Computed values

S substituting for Ti at the metastable form of the coincidence interface of C54 TiSi2(001) with N-terminated wurtzite AlN(000-1) (one solute per 0.79 nm² of interface, 4:9 surface-cell match, rotation angle 0.1°, AlN under 2.5% and 1.9% in-plane strain, a shortest, c longest) was studied in r2SCAN meta-GGA (remark: not checked against measurements; an idealized interface, with no sites tried inside the AlN; the clean interface may be only metastable; the fracture surfaces are metastable; the conductor would break within itself first), where its free-surface segregation energy from a substitutional site in bulk TiSi2 (negative if bound) (solute on the TiSi2 fracture surface) equals -4.86 eV. SrNiSn$_{3}$ in I4mm (r²SCAN geometry) was studied in r2SCAN + SOC + Boltzmann transport with a constant mean free path (remark: the same calculation in r2SCAN missed its lab check; a component's sign depends on the scattering that is assumed), where its ordinary weak-field Hall coefficient at 295 K (negative if electron-like) (field along a) equals 1.64 ×10⁻¹⁰ m³/C, its ordinary weak-field Hall coefficient at 295 K (negative if electron-like) (field along c) equals 0.440 ×10⁻¹⁰ m³/C and its ordinary weak-field Hall coefficient at 295 K (negative if electron-like) (averaged over directions) equals 1.24 ×10⁻¹⁰ m³/C. Within HSE06 (partly with r2SCAN force constants) + T-matrix and Boltzmann transport, a Ti$_{\mathrm{C}}$ center in diamond (carbon) (charge state q = 0) (remark: the same calculation in r2SCAN missed its lab check; from a small supercell, whose images affect the defect strongly) is found to have a threshold defect concentration (lowering the lattice thermal conductivity at 300 K by 10%) of 1.2e+18 cm⁻³ and a threshold defect concentration (lowering the lattice thermal conductivity at 300 K by 50%) of 1.7e+19 cm⁻³. Within HSE06 on r2SCAN geometries, an In atom (bonded to 6 O; 2.91 Å from the defect) at interstitial H (charge +1; as a hydroxyl; nearest metals Ga at 2.4 Å, Zn at 2.5 Å, In at 2.9 Å, Zn at 2.9 Å and Zn at 3.0 Å) in low-density a-InGaZnO$_{4}$ model with ρ = 5.24 g·cm⁻³ (remark: such values missed their lab check, which had only other elements; a learned potential made the glass; includes a lasting rearrangement of the glass; the sign means little, as η is near 1) is found to have a quadrupole coupling C_Q of ¹¹⁵In of 235 MHz. Within r2SCAN-D4//ωB97X-D3(BJ), the dissociative attachment process e + HCOF → F⁻ + HCO in the gas phase (remark: not checked against measurements) is found to have a thermochemical threshold energy at 0 K of 1.83 eV. Within ωB97M-V//ωB97X-D3(BJ), gaseous CoClBr2 (name: dibromochlorocobalt) (remark: not checked against measurements; unsure, as CCSD(T) disagrees; an electronic state is unsure) is found to have an adiabatic ionization energy (the cation is rearranged) of 9.59 eV. Within r2SCAN+rVV10, the reaction O-H* + IMe → O* and (IMe·H)* (IMe = 1,3-dimethylimidazol-2-ylidene) on methylated amorphous SiO2 (a model of SiOCH), with 2.8 Si-CH3 and 1.4 OH per nm² (1.45 nm² cell) (remark: one patch of a glass that a learned potential made; the slab may have a lower form) is found to have a H-C distance at the transition state (a bond that the reaction forms) of 1.45 Å, a O-H distance at the transition state (a bond that the reaction breaks) of 1.14 Å, a lower bound on the transition state's imaginary frequency of 277 cm-1 and a zero-point correction to the transition-state energy (relative to the separated reactants) of -0.03 eV. Si on Al's site at the intrinsic stacking fault on (111) in Al in Fm-3m was studied in PBEsol on rescaled r2SCAN geometries (VASP) (remark: not checked against measurements), where its segregation energy (on the site nearest the fault plane, negative if bound) equals -0.036 eV.